First-principles data

Task: estimate the PET-MAD-S 1.6+D3(BJ) (machine-learned potential) result for a two-dimensional structure of Bi2 Sb4 Te9 (+1% in-plane biaxial strain).
Answer: energy relative to the unstrained cell 1.251 meV/atom and mean in-plane stress, positive in tension 0.624 N/m

Q: What does PET-OMat-S+D3(BJ) (machine-learned potential) give for CdI2-type magnesium dibromide (+1% biaxial strain parallel to (0001), zero out-of-plane strain)?
A: The energy relative to the unstrained cell is 1.361 meV/atom and the mean in-plane stress, positive in tension is 0.783 GPa.

Task: estimate the LDA result for As1 Cd2 I1 (No. 156) ([0001], [1-100] shear strain component = +4.5%).
Answer: energy relative to the unstrained cell 0.546 meV/atom and shear stress 0.120 GPa

Task: estimate the PET-OMAD-S (machine-learned potential) result for β-Cr2N (P-31m) (+1.5% biaxial strain in the (0001) plane, other dimensions held).
Answer: energy relative to the unstrained cell 7.413 meV/atom and mean in-plane stress, positive in tension 8.120 GPa

Q: What does EAM (force field) give for η2-AlCu (+2.4% biaxial strain parallel to (001), zero out-of-plane strain)?
A: The energy relative to the unstrained cell is 17.03 meV/atom and the mean in-plane stress, positive in tension is 6.931 GPa.

Task: estimate the PBE result for Cd1 Mg4 S4 Te1 (No. 160) (+1% equibiaxial strain in (0001)).
Answer: energy relative to the unstrained cell 1.308 meV/atom and mean in-plane stress, positive in tension 0.874 GPa

Task: estimate the r²SCAN+D3(BJ) result for Au1 La4 Li1 O8 (No. 65) (+4.5% axial strain in the [001] direction).
Answer: energy relative to the unstrained cell 21.41 meV/atom and uniaxial stress, positive in tension 10.75 GPa

Q: What does GFN1-xTB (tight binding) give for Ag3 Br2 Cl2 Li1 (No. 99) (+1% axial strain in the [100] direction)?
A: The energy relative to the unstrained cell is 0.134 meV/atom and the uniaxial stress, positive in tension is 0.191 GPa.

Q: What does GFN1-xTB (tight binding) give for As1 Ga1 In1 P1 (No. 156) (-2.4% equibiaxial strain in (0001))?
A: The energy relative to the unstrained cell is 11.29 meV/atom and the mean in-plane stress, positive in tension is -3.180 GPa.

Task: estimate the PBEsol result for Ge4 Si1 Sn1 (No. 5) ([100], [010] shear strain component = +1.8%).
Answer: energy relative to the unstrained cell 1.380 meV/atom and shear stress 1.159 GPa

Q: What does SevenNet-0 (machine-learned potential) give for Ge3N4 (P31c) (+1.2% uniaxial strain along [0001])?
A: The energy relative to the unstrained cell is 1.313 meV/atom and the uniaxial stress, positive in tension is 2.731 GPa.

Q: What does Tersoff (force field) give for Ge3Si (C2/m) (+1.6% biaxial strain in the (100) plane, other dimensions held)?
A: The energy relative to the unstrained cell is 6.978 meV/atom and the mean in-plane stress, positive in tension is 3.079 GPa.